MnFe5GeGa (Amm2), +1.5% uniaxial strain along [010] | PBEsol | distance from Fe to its farthest first-shell neighbor: 2.672 angstrom | average transverse strain: -0.487 %